| crystal | space group | system | method | remark | result |
|---|---|---|---|---|---|
| α-cristobalite SiO2(101) surface with 4.9 single silanol groups per nm² | - | C atom (in C6H18SbSi2Zn; bonded to 3 H and Si; one of 6 alike) of the adsorbed product of the step O-ZnCl* + Sb(SiMe3)3 → O-Zn(Sb(SiMe3)2)* + SiMe3Cl (earlier: ZnCl2 binds at O-H and loses Cl as HCl), coverage 0.61 per nm² | HSE06 ΔSCF on r²SCAN+rVV10 geometries | not checked against measurements; the product may have lower forms; less sure, as electrons probably drifted into a level that the hole pulls down | core-level C 1s binding-energy shift (relative to C bonded to 3 H and Si in gaseous Sb(SiMe3)3) 0.08 eV |
| clean m-HfO2(001) | - | C atom (bonded to 3 H and C; 1.9 Å above the adsorbate-free surface's top heavy atom) of intact adsorbed AlEt3, coverage 0.95 per nm² | PBEsol ΔSCF on r²SCAN+rVV10 geometries | not checked against measurements; the surface is metastable, as it has a lower form; at best metastable, as a reacted form is lower | C 1s binding energy shift relative to C bonded to 3 H and C in gas-phase AlEt3 -0.09 eV |
| alpha-Al2O3 | R-3c | substitutional fluorine on the oxygen site neighboring substitutional carbon on the oxygen site, charge -3, atom: C with 5 Al at 1.89 to 2.07 Å, part of the defect | HSE06 ΔSCF on r²SCAN geometries | such values missed their lab check | C 1s BE shift referenced to the carbon-on-aluminum defect with charge +1 -13.41 eV |
| Ru(0001) surface with a 1/4 ML p(2×2) oxygen adlayer in hcp hollow sites | - | C atom (bonded to H, 2 C and Hf; one of 10 alike) of intact adsorbed HfCp2Me2, coverage 0.99 per nm² | RPBE ΔSCF on r²SCAN+rVV10 geometries | not checked against measurements; at best metastable, as a reacted form is lower; the hole is probably overscreened in this small cell | core-level C 1s binding-energy shift (relative to C bonded to H, 2 C and Hf in gaseous HfCp2Me2, after adding the adsorbate-free surface's work function) 0.26 eV |